Relaxed structures from a DFT study of these cases:
- C on O's site with added H near the interface of amorphous HfO2 on amorphous In3GaZn2O8
- C on O's site near the interface of amorphous HfO2 on amorphous In3GaZn2O8

They can include metastable forms and reference structures, such as a clean host or a free molecule. Learned potentials proposed many of the starting structures, and made any amorphous part.

A periodic cell (CGa10HHf40In30O159Zn20, charge +3), relaxed in r2SCAN:
261
Lattice="11 0 0 0 11 0 0 0 26.6804" pbc="T T T"
In 1.66 9.295 0.272
O 4.294 5.842 0.361
O 5.012 0 0.505
Ga 0.806 4.127 0.739
O 3.399 8.304 0.744
In 9.607 1.863 0.929
O 10.446 5.449 0.878
Zn 4.923 1.807 1.13
O 0.287 7.811 1.147
O 7.016 5.469 1.378
O 7.477 9.637 1.441
Zn 6.908 7.543 1.595
In 9.626 9.385 1.814
O 0.556 2.68 1.921
O 0.68 10.222 1.912
Zn 5.722 4.157 1.962
O 1.902 5.083 2.026
In 4.689 9.544 1.967
Zn 7.2 0.475 2.092
In 1.797 0.982 2.075
In 3.598 6.576 2.159
O 8.789 7.428 2.272
O 9.235 0.416 2.404
O 6.39 2.33 2.362
In 8.82 5.219 2.35
Ga 0.664 6.477 2.424
O 3.505 2.125 2.532
O 9.089 3.171 2.751
O 5.305 7.687 2.841
O 3.043 10.467 3.096
Zn 3.021 3.836 3.281
O 4.599 5.008 3.34
O 2.01 7.408 3.331
O 5.734 10.756 3.34
O 10.556 5.72 3.681
In 1.445 9.315 3.786
Zn 4.262 0.873 3.948
Zn 7.539 2.473 3.87
In 10.942 3.461 3.947
O 10.287 9.191 4.028
O 0.657 1.294 4.21
O 7.891 5.533 4.291
In 9.859 0.26 4.439
In 9.157 7.363 4.482
In 5.769 6.437 4.626
O 7.835 0.625 4.75
O 1.938 3.64 4.934
O 7.219 7.968 4.991
In 6.563 9.839 5.005
O 3.77 6.775 5.623
O 7.113 3.037 5.657
O 9.842 3.606 5.694
O 3.976 1.33 5.766
Ga 8.099 4.578 5.883
O 1.759 9.349 5.941
In 1.882 1.598 5.959
O 4.624 9.582 5.989
In 2.643 5.149 6.266
O 6.257 5.403 6.385
O 9.827 7.695 6.47
Ga 3.394 8.327 6.511
O 9.82 0.16 6.577
In 7.832 1.33 6.798
C 1.835 10.505 6.803
Zn 5.511 3.489 6.909
Ga 4.905 0.165 7.031
Zn 10.426 9.363 7.019
O 6.904 10.374 7.052
H 2.859 10.519 7.174
O 1.006 5.502 7.429
O 5.873 1.693 7.578
O 3.796 4.113 7.586
O 8.754 5.142 7.582
In 10.617 3.955 7.659
O 1.001 2.274 7.9
Ga 9.173 6.885 7.94
O 1.037 10.243 7.96
Zn 6.279 6.08 8.133
O 9.044 2.353 8.18
O 2.896 8.025 8.26
In 10.49 0.781 8.502
O 7.588 7.493 8.726
O 4.48 10.646 8.778
O 6.299 4.132 8.901
Zn 1.505 6.706 8.879
In 7.346 9.627 8.926
O 9.579 9.71 9.049
O 10.462 6.945 9.303
Zn 2.147 2.118 9.435
Zn 5.525 1.273 9.469
In 2.708 9.743 9.527
In 8.091 3.585 9.639
In 4.312 4.451 9.617
O 7.306 0.587 9.734
O 10.16 4.227 9.827
O 5.257 6.442 9.806
O 4.044 2.393 9.928
O 2.609 5.705 10.239
Ga 10.446 8.688 10.338
O 10.356 1.09 10.527
O 2.192 0.459 10.577
O 1.295 8.312 10.586
Ga 9.844 5.892 10.797
In 6.995 7.065 10.938
O 6.54 9.099 10.852
In 3.803 7.192 11.13
O 1.652 2.959 11.2
O 8.059 5.301 11.155
O 9.128 7.705 11.329
In 8.484 0.676 11.39
O 3.693 9.214 11.431
O 8.427 2.75 11.637
In 10.595 3.005 11.597
Ga 5.304 10.057 11.796
Zn 0.765 0.366 11.857
In 3.583 1.897 11.928
O 4.062 4.097 12.044
In 2.032 4.804 12.107
O 10.72 9.707 12.102
O 5.462 0.87 12.188
O 10.883 5.248 12.192
O 5.449 6.78 12.528
In 1.307 8.372 12.776
Zn 8.043 4.229 12.892
O 7.925 10.581 13.002
O 10.756 1.499 13.14
O 2.615 6.665 13.057
Ga 5.005 5.105 13.237
In 9.125 8.781 13.183
O 2.563 0.933 13.474
O 5.231 9.812 13.702
O 6.392 4.07 13.774
O 10.717 7.483 13.848
O 1.24 3.914 13.931
O 7.732 7.624 14.069
Zn 5.888 7.966 14.077
Hf 6.369 0.432 14.305
O 9.214 4.521 14.392
Hf 10.963 5.56 14.384
Zn 3.366 10.376 14.36
O 2.261 8.768 14.613
Hf 1.195 2.023 14.683
Zn 9.836 0.696 14.791
O 4.31 5.324 14.95
O 5.166 1.921 15.076
Hf 3.131 7.019 15.348
O 8.101 0.43 15.383
O 0.532 10.922 15.35
Zn 8.287 6.703 15.616
O 10.478 2.411 15.676
O 4.89 7.985 15.707
Hf 5.806 3.906 15.769
O 1.488 5.913 15.79
O 2.469 2.363 16.203
O 9.994 5.935 16.235
O 5.868 10.767 16.185
O 7.471 2.791 16.343
O 3.127 10.708 16.285
Hf 9.255 3.839 16.44
O 6.917 5.458 16.386
Hf 1.37 9.726 16.712
Hf 4.335 1.205 16.87
O 7.649 7.957 17.048
O 2.482 7.842 17.229
Hf 5.823 8.941 17.242
Hf 7.799 0.926 17.341
O 4.648 3.411 17.333
O 10.8 8.286 17.365
O 0.15 4.122 17.573
Hf 0.656 6.414 17.645
O 9.499 10.698 17.648
Hf 2.03 3.322 17.895
O 9.244 2.103 18.218
O 8.63 4.657 18.199
O 5.954 1.289 18.312
Hf 9.054 8.817 18.342
Hf 7.08 6.022 18.366
O 5.322 7.4 18.451
O 4.506 9.929 18.529
O 7.242 10.048 18.525
O 1.303 10.675 18.476
O 3.365 1.883 18.671
O 2.202 5.19 18.691
O 0.901 2.15 19.107
Hf 10.498 0.578 19.231
Hf 10.068 3.694 19.431
O 5.984 4.817 19.355
Hf 3.639 8.172 19.425
Hf 5.239 3.005 19.456
O 10.698 5.882 19.485
O 8.362 7.194 19.487
O 1.524 7.733 19.725
O 10.029 9.499 19.992
Hf 2.517 0.69 20.111
Hf 5.92 10.734 20.053
O 6.836 2.428 20.496
Hf 1.551 5.782 20.622
O 4.527 1.057 20.733
O 9.833 1.954 20.685
O 8.724 4.512 20.724
O 3.644 6.58 20.665
O 2.735 9.727 20.744
O 5.098 9.055 20.909
O 0.645 0.197 21.004
O 0.495 4.001 21.028
Hf 9.316 6.352 21.141
O 4.3 3.693 21.156
Hf 0.722 9.081 21.184
O 7.353 10.675 21.395
O 2.308 1.939 21.73
O 0.133 6.984 21.861
Hf 7.502 3.474 21.983
Hf 0.321 2.145 22.083
O 8.039 7.613 22.078
Hf 4.415 5.49 22.233
O 6.427 5.195 22.384
O 2.278 5.603 22.519
Hf 3.929 9.145 22.607
Hf 4.159 2.166 22.678
Hf 8.227 9.522 22.654
O 1.989 8.562 22.809
O 10.244 9.397 22.788
O 4.194 0.048 23.12
O 8.866 5.377 23.089
O 8.936 2.596 23.248
O 6.211 2.351 23.255
O 4.837 7.372 23.265
O 0.632 0.671 23.734
O 4.079 4.06 23.665
O 0.461 3.243 23.812
Hf 7.25 6.598 23.777
Hf 1.404 6.859 23.782
O 7.27 8.648 24.25
O 8.635 10.898 24.252
Hf 9.743 4.169 24.5
O 3.245 1.859 24.602
Hf 7.549 1.671 24.659
Hf 10.529 10.251 24.678
O 10.962 5.897 24.834
O 6.135 0.189 24.935
O 3.74 9.194 24.851
O 5.762 5.817 25.016
O 2.831 6.297 25.035
O 0.605 8.481 25.228
Hf 4.119 0.112 25.265
Hf 1.196 1.896 25.29
O 8.034 3.5 25.452
O 8.422 6.306 25.506
Hf 3.849 4.381 25.634
Hf 4.503 7.409 25.621
Hf 7.301 9.854 26.06
O 10.833 0.57 26.193
O 10.597 3.145 26.193
Hf 10.123 7.094 26.229
O 9.3 9.08 26.214
O 2.149 3.561 26.287
Zn 6.921 4.836 26.253
O 2.368 0.33 26.52
O 7.921 0.952 26.628
O 6.037 8.302 26.593
O 5.219 3.346 26.677

A periodic cell (CGa10HHf40In30O159Zn20, charge +1), relaxed in r2SCAN:
261
Lattice="11 0 0 0 11 0 0 0 26.6804" pbc="T T T"
O 7.939 1.01 0.017
In 1.761 9.277 0.214
O 4.401 5.774 0.33
O 5.044 0.104 0.521
O 3.522 8.336 0.728
Ga 0.933 4.125 0.796
O 10.593 5.422 0.942
In 9.684 1.875 0.957
Zn 5.102 1.998 0.993
O 0.486 7.816 1.124
Zn 7.003 7.534 1.404
O 7.533 9.646 1.388
O 7.074 5.381 1.458
O 8.953 7.374 1.595
In 9.696 9.44 1.774
In 1.987 1.019 1.89
O 0.785 10.277 1.855
O 0.627 2.65 1.964
O 2.034 5.127 2.049
In 4.791 9.639 1.983
Zn 7.242 0.459 2.07
In 3.738 6.605 2.098
O 3.575 2.329 2.228
In 8.964 5.307 2.354
Ga 0.831 6.539 2.442
O 9.226 0.441 2.487
O 6.36 2.377 2.537
Zn 5.969 4.254 2.515
O 5.463 7.757 2.672
O 9.145 3.228 2.79
O 3.18 10.659 3.072
Zn 3.187 3.904 3.347
O 2.205 7.491 3.334
O 5.864 10.814 3.389
O 4.695 5.26 3.532
Zn 4.579 1.244 3.716
O 10.619 5.962 3.694
In 1.599 9.428 3.717
Zn 7.731 2.394 3.941
O 10.407 9.135 3.88
In 10.986 3.272 3.998
O 0.539 1.19 4.314
O 7.989 5.709 4.285
In 9.775 0.062 4.548
In 5.982 6.894 4.58
In 9.376 7.432 4.631
O 7.548 8.363 4.638
O 4.251 2.771 4.86
O 1.824 4.018 4.864
O 7.895 0.726 5.013
In 6.397 9.942 5.247
O 7.067 3.162 5.667
O 9.839 3.668 5.679
O 4.861 8.4 5.654
O 4.556 0.128 5.837
Ga 8.178 4.651 5.823
O 1.887 9.553 5.867
Zn 5.3 4.005 5.978
Ga 2.837 2.846 6.062
In 2.19 5.78 6.089
In 1.377 0.811 6.249
O 6.208 5.677 6.255
Ga 3.2 8.186 6.402
O 9.997 7.776 6.582
O 10.48 10.875 6.572
C 4.465 0.595 6.981
In 7.398 1.474 6.97
O 3.607 4.22 7.124
Zn 0.311 9.077 7.052
O 7.045 10.406 7.195
O 5.208 1.5 7.474
O 8.681 5.242 7.509
O 0.91 5.296 7.637
H 3.7 0.192 7.659
In 10.469 3.804 7.758
Ga 9.105 6.976 7.942
O 0.682 1.98 8.096
O 8.913 2.255 8.101
Zn 6.387 5.953 8.132
O 2.732 8.093 8.225
In 10.134 0.489 8.613
O 6.22 4.015 8.714
O 7.482 7.514 8.709
O 0.458 9.737 8.912
Zn 1.386 6.603 9.022
In 6.869 9.602 9.06
In 4.202 4.391 9.243
O 10.339 6.962 9.316
O 7.091 1.127 9.648
Zn 5.206 1.216 9.61
Zn 1.849 1.986 9.57
O 4.746 10.295 9.639
In 2.532 9.562 9.725
O 8.926 9.952 9.682
O 3.778 2.438 9.84
In 7.857 3.326 9.768
O 9.92 4.139 9.85
O 5.188 6.353 9.762
O 2.609 5.484 10.191
Ga 10.402 8.734 10.262
O 10.255 1.121 10.588
O 2.217 0.367 10.705
O 1.303 7.9 10.69
Ga 9.713 5.837 10.797
In 6.922 7 10.962
O 6.531 9.03 11.112
In 8.33 0.499 11.234
O 7.913 5.201 11.17
In 3.722 7.006 11.153
O 1.484 2.84 11.307
O 9.069 7.606 11.333
Ga 5.039 10.025 11.617
In 10.418 2.954 11.687
O 3.463 8.991 11.683
O 8.294 2.619 11.778
Zn 0.656 0.337 11.87
In 3.481 1.875 11.975
O 10.772 9.595 12.04
In 1.94 4.697 12.111
O 5.34 0.828 12.16
O 3.925 3.957 12.214
O 10.791 5.173 12.181
O 5.363 6.664 12.545
In 1.322 8.267 12.79
Zn 7.964 4.186 12.928
O 7.97 10.611 13.032
O 2.55 6.501 13.146
In 9.089 8.74 13.111
O 10.722 1.438 13.203
Ga 4.893 5.022 13.306
O 2.516 0.9 13.556
O 5.16 9.806 13.657
O 6.33 4.044 13.826
O 10.67 7.452 13.859
O 1.148 3.865 13.982
Zn 5.826 7.982 13.984
O 7.679 7.646 14.073
Hf 6.318 0.375 14.248
O 9.165 4.512 14.409
Hf 10.93 5.54 14.391
Zn 3.33 10.307 14.354
Zn 9.743 0.648 14.746
Hf 1.129 1.972 14.72
O 2.211 8.702 14.669
O 5.164 1.89 15.099
O 4.281 5.27 15.051
O 8.031 0.384 15.413
Hf 3.113 6.963 15.389
O 0.451 10.879 15.393
Zn 8.256 6.686 15.581
O 10.396 2.357 15.716
O 4.881 7.946 15.678
Hf 5.79 3.868 15.805
O 1.453 5.881 15.823
O 2.435 2.33 16.224
O 9.965 5.914 16.247
O 5.799 10.711 16.156
O 3.077 10.676 16.291
O 7.457 2.771 16.395
Hf 9.23 3.827 16.45
O 6.931 5.42 16.396
Hf 1.332 9.698 16.706
Hf 4.308 1.155 16.857
O 7.645 7.925 17.052
Hf 5.814 8.905 17.203
Hf 7.79 0.905 17.348
O 2.49 7.795 17.284
O 4.604 3.385 17.358
O 10.787 8.255 17.386
O 0.138 4.097 17.588
Hf 0.632 6.378 17.659
O 9.491 10.676 17.672
Hf 2.032 3.3 17.907
O 8.628 4.635 18.227
O 5.937 1.255 18.307
O 9.226 2.07 18.273
Hf 7.079 6.006 18.361
O 5.308 7.373 18.433
Hf 9.039 8.798 18.35
O 4.494 9.896 18.511
O 7.225 10.019 18.51
O 1.278 10.651 18.49
O 3.35 1.845 18.672
O 2.185 5.172 18.709
O 0.891 2.132 19.126
Hf 10.483 0.559 19.25
O 5.977 4.795 19.339
Hf 5.235 2.979 19.445
Hf 10.065 3.674 19.445
Hf 3.612 8.148 19.379
O 10.691 5.868 19.507
O 8.352 7.177 19.493
O 1.508 7.721 19.747
O 10.009 9.478 20.016
Hf 5.907 10.699 20.034
Hf 2.503 0.669 20.106
O 6.836 2.427 20.497
Hf 1.552 5.779 20.642
O 3.647 6.568 20.641
O 4.529 1.045 20.721
O 9.832 1.948 20.729
O 8.737 4.505 20.746
O 2.736 9.712 20.737
O 5.097 9.037 20.902
O 0.643 0.185 21.017
O 0.508 3.996 21.039
O 4.299 3.695 21.136
Hf 9.322 6.352 21.147
Hf 0.724 9.072 21.196
O 7.355 10.668 21.365
O 2.316 1.931 21.718
O 0.13 6.988 21.883
Hf 7.509 3.47 21.985
Hf 0.337 2.154 22.091
O 8.068 7.636 22.078
Hf 4.438 5.508 22.205
O 6.455 5.211 22.375
O 2.294 5.644 22.532
Hf 4.173 2.167 22.648
Hf 3.93 9.15 22.594
Hf 8.256 9.552 22.643
O 1.993 8.569 22.818
O 10.264 9.426 22.801
O 4.234 0.05 23.107
O 8.912 5.401 23.096
O 6.21 2.373 23.261
O 8.905 2.639 23.306
O 4.828 7.386 23.268
O 4.067 4.08 23.614
O 0.645 0.702 23.728
O 0.464 3.273 23.815
Hf 7.316 6.601 23.797
Hf 1.396 6.872 23.827
O 7.339 8.662 24.234
O 8.64 10.949 24.272
O 3.253 1.868 24.552
Hf 9.767 4.23 24.561
Hf 7.529 1.762 24.717
Hf 10.547 10.277 24.686
O 6.173 0.207 24.941
O 10.985 5.92 24.92
O 3.767 9.221 24.852
O 5.808 5.819 24.987
O 2.852 6.317 25.053
Hf 4.165 0.145 25.248
O 0.638 8.519 25.221
Hf 1.211 1.937 25.268
O 8.119 3.539 25.548
O 8.456 6.29 25.508
Hf 3.925 4.345 25.583
Hf 4.54 7.409 25.577
Hf 7.363 9.884 26.017
O 10.861 0.613 26.197
O 5.42 3.179 26.225
O 10.681 3.169 26.229
O 9.371 9.157 26.189
O 2.241 3.534 26.309
Zn 6.842 4.769 26.328
Hf 10.099 7.127 26.365
O 2.405 0.336 26.462
O 6.099 8.324 26.482

A periodic cell (CGa10HHf40In30O159Zn20, charge +3), relaxed in r2SCAN:
261
Lattice="11 0 0 0 11 0 0 0 26.6804" pbc="T T T"
O 7.939 1.014 0.032
In 1.689 9.31 0.282
O 4.355 5.804 0.358
O 5.037 0.058 0.548
Ga 0.855 4.166 0.768
O 3.425 8.325 0.778
O 10.441 5.496 0.861
Zn 5.07 1.941 1
In 9.678 1.889 0.956
O 0.256 7.902 1.201
O 7.021 5.481 1.39
O 7.521 9.685 1.463
Zn 6.917 7.586 1.61
In 9.679 9.44 1.847
In 1.942 1.068 1.922
O 0.574 2.694 1.957
O 1.889 5.203 1.973
In 4.754 9.594 2.002
O 0.77 10.312 1.958
Zn 7.26 0.504 2.122
In 3.613 6.556 2.138
O 3.571 2.295 2.275
Zn 5.908 4.218 2.294
In 8.849 5.285 2.321
O 8.779 7.511 2.335
O 9.309 0.451 2.496
O 6.35 2.354 2.497
Ga 0.694 6.559 2.453
O 9.091 3.227 2.75
O 5.306 7.718 2.836
O 3.154 10.636 3.122
O 4.623 5.088 3.419
O 2.058 7.471 3.362
O 5.833 10.795 3.426
Zn 3.215 3.738 3.533
O 10.522 5.811 3.664
Zn 4.47 1.122 3.755
In 1.61 9.412 3.761
Zn 7.67 2.455 3.931
In 10.907 3.58 3.968
O 10.478 9.247 4.199
O 7.808 5.547 4.271
In 10.01 0.406 4.529
O 0.733 1.607 4.544
In 9.112 7.368 4.484
In 5.758 6.546 4.655
O 1.792 4.156 4.848
O 7.983 0.724 4.879
O 7.213 8.043 5.019
O 3.893 2.357 5.08
In 6.638 9.96 5.161
O 3.774 6.909 5.62
O 7 3.032 5.675
O 9.727 3.751 5.697
Ga 7.958 4.609 5.896
In 2.091 2.413 6.092
O 1.924 9.449 6.064
O 4.718 9.612 6.106
H 1.478 0.373 6.328
In 2.481 5.497 6.3
Zn 5.16 3.362 6.417
O 6.095 5.357 6.353
O 9.864 7.574 6.444
Zn 10.847 9.149 6.365
Ga 3.488 8.365 6.639
O 10.207 10.904 6.55
In 7.545 1.379 6.92
C 2.087 10.683 6.916
O 7.34 10.32 7.083
Ga 4.199 0.03 7.191
O 5.363 1.459 7.251
O 3.509 4.002 7.362
O 0.883 5.543 7.538
O 8.553 5.207 7.621
In 10.464 3.97 7.682
O 0.938 2.309 7.863
Ga 9.056 6.968 7.935
O 8.992 2.277 8.12
O 1.437 10.481 8.117
Zn 6.369 5.848 8.156
O 2.908 7.939 8.32
In 10.401 0.616 8.435
O 7.462 7.516 8.728
O 6.188 3.81 8.82
In 6.985 9.664 8.947
O 4.626 10.402 8.933
Zn 1.382 6.731 9.011
Zn 5.415 1.391 9.295
O 10.304 6.978 9.328
In 4.189 4.356 9.418
Zn 1.929 1.976 9.503
O 9.293 9.91 9.513
O 7.171 0.762 9.613
In 7.987 3.425 9.697
In 2.722 9.652 9.655
O 3.869 2.342 9.82
O 10.051 4.181 9.805
O 5.265 6.236 9.791
O 2.578 5.634 10.206
O 10.463 1.13 10.442
Ga 10.315 8.669 10.416
O 1.19 8.266 10.538
O 2.258 0.39 10.718
Ga 9.753 5.83 10.796
In 6.983 7.028 10.923
O 6.437 9.057 10.894
O 7.976 5.202 11.137
In 3.845 7.042 11.129
In 8.541 0.477 11.156
O 1.597 2.91 11.219
O 9.058 7.623 11.427
O 3.618 9.051 11.539
O 8.414 2.596 11.639
In 10.543 2.964 11.608
Ga 5.2 10.015 11.833
Zn 0.75 0.331 11.894
In 3.556 1.865 11.907
O 4.031 4.029 12.036
In 2.007 4.744 12.099
O 5.389 0.82 12.193
O 10.842 5.191 12.163
O 10.731 9.664 12.158
O 5.472 6.707 12.531
In 1.328 8.32 12.76
Zn 8.036 4.105 12.886
O 7.939 10.592 12.912
O 2.605 6.599 13.023
O 10.774 1.475 13.148
Ga 4.996 5.02 13.222
In 9.117 8.784 13.242
O 2.581 0.934 13.523
O 5.23 9.78 13.728
O 6.385 3.994 13.767
O 10.724 7.443 13.838
O 1.226 3.89 13.933
O 7.719 7.658 14.14
Zn 5.867 7.917 14.076
Hf 6.382 0.411 14.265
O 9.197 4.481 14.382
Hf 10.948 5.525 14.37
Zn 3.356 10.36 14.38
O 2.278 8.726 14.6
Hf 1.208 2.002 14.696
Zn 9.839 0.684 14.753
O 4.321 5.292 14.939
O 5.179 1.886 15.083
O 8.114 0.379 15.352
Hf 3.13 6.988 15.353
O 0.534 10.899 15.362
Zn 8.285 6.675 15.633
O 10.475 2.384 15.684
O 4.89 7.947 15.722
Hf 5.812 3.878 15.768
O 1.483 5.882 15.779
O 2.478 2.352 16.217
O 9.993 5.9 16.224
O 5.896 10.751 16.184
O 7.483 2.756 16.334
O 3.132 10.68 16.305
Hf 9.257 3.808 16.443
O 6.92 5.428 16.394
Hf 1.367 9.709 16.725
Hf 4.353 1.176 16.874
O 7.656 7.927 17.074
O 2.47 7.812 17.223
Hf 5.834 8.924 17.237
Hf 7.81 0.891 17.317
O 4.671 3.388 17.338
O 10.797 8.262 17.37
O 0.153 4.106 17.582
Hf 0.656 6.388 17.63
O 9.511 10.679 17.652
Hf 2.037 3.309 17.906
O 9.246 2.085 18.226
O 8.635 4.643 18.206
O 5.976 1.272 18.318
Hf 7.087 6.012 18.373
Hf 9.061 8.802 18.359
O 5.329 7.395 18.459
O 4.522 9.924 18.526
O 7.255 10.031 18.527
O 1.302 10.664 18.486
O 3.378 1.873 18.675
O 2.204 5.185 18.689
O 0.91 2.139 19.121
Hf 10.498 0.573 19.238
Hf 10.069 3.693 19.438
O 5.989 4.811 19.366
Hf 3.657 8.177 19.437
Hf 5.257 2.993 19.456
O 10.708 5.892 19.489
O 8.359 7.186 19.508
O 1.548 7.749 19.748
O 10.039 9.494 20.005
Hf 5.936 10.731 20.05
Hf 2.524 0.691 20.114
O 6.85 2.428 20.51
Hf 1.563 5.793 20.62
O 3.663 6.567 20.649
O 4.542 1.056 20.735
O 9.839 1.961 20.7
O 8.744 4.523 20.744
O 2.75 9.739 20.76
O 5.107 9.054 20.913
O 0.652 0.204 21.013
O 0.512 4.007 21.027
O 4.319 3.693 21.156
Hf 9.33 6.37 21.154
Hf 0.734 9.091 21.198
O 7.365 10.679 21.396
O 2.325 1.941 21.733
O 0.148 7.008 21.869
Hf 7.515 3.483 21.991
Hf 0.339 2.157 22.079
O 8.071 7.65 22.102
Hf 4.442 5.504 22.22
O 6.454 5.215 22.392
O 2.297 5.632 22.518
Hf 3.948 9.164 22.618
Hf 4.179 2.177 22.673
Hf 8.234 9.559 22.687
O 2.004 8.595 22.832
O 10.249 9.428 22.819
O 4.246 0.063 23.136
O 8.895 5.407 23.107
O 6.225 2.377 23.276
O 8.93 2.628 23.288
O 4.832 7.388 23.267
O 4.074 4.083 23.645
O 0.631 0.698 23.74
O 0.48 3.267 23.809
Hf 7.287 6.624 23.792
Hf 1.437 6.881 23.788
O 7.267 8.682 24.273
O 8.636 10.946 24.303
Hf 9.773 4.203 24.516
O 3.247 1.867 24.584
Hf 7.541 1.747 24.717
Hf 10.537 10.286 24.699
O 10.992 5.929 24.839
O 3.78 9.218 24.874
O 6.164 0.229 24.983
O 5.799 5.858 25.013
O 2.857 6.327 25.053
Hf 4.154 0.139 25.274
Hf 1.214 1.938 25.275
O 0.629 8.515 25.251
O 8.104 3.554 25.51
O 8.448 6.381 25.516
Hf 3.884 4.37 25.615
Hf 4.535 7.419 25.628
Hf 7.33 9.887 26.08
O 10.867 0.608 26.218
O 10.657 3.188 26.211
Hf 10.146 7.127 26.228
O 9.327 9.13 26.242
O 5.379 3.249 26.341
O 2.2 3.552 26.316
Zn 6.844 4.784 26.284
O 2.396 0.338 26.51
O 6.054 8.343 26.628
